First-principles data

With PBEsol, we obtain for the (100) surface of Fe2RhAu (I4/mmm) (5.7 Å film) a surface energy γ of 2.24 J/m2. Calculations on Pd8Te(100) (No. 139) (film thickness 8.3 Å) with PBEsol yield a surface energy γ of 1.78 J/m2.